Within DFT (LDA), CoRuAgCu in Pmm2 (remark: doubtful: it includes the strain energy of another functional's geometry) is found to have a formation energy of 0.49 eV/atom.